Simulation summary

## monoclinic zirconium oxide, Ni-on-Zr substitution (NiZr), charge +1, spin 1/2, about C1 symmetry, nucleus: Ni with 6 O at 1.84 to 2.05 Å, part of the defect, 1.93 Å from the atom with the most spin
DD-PBE0 on HSE06 geometries results
remark: transition-metal guests' couplings missed their lab check; a lower, rearranged state exists; the orbital term is left out, and may be large
b(⁶¹Ni) (A∥ = a_iso + 2b): -1.47 MHz

## anatase TiO2 (I41/amd), Ni on Ti's site, charge -1, spin 1/2, about D2d symmetry, nucleus: Ni with 6 O at 1.85 to 1.99 Å, part of the defect and with the most spin
DD-PBE0 on HSE06 geometries results
remark: transition-metal guests' couplings missed their lab check; the orbital term is left out, and may be large
b(⁶¹Ni) (A∥ = a_iso + 2b): 75.6 MHz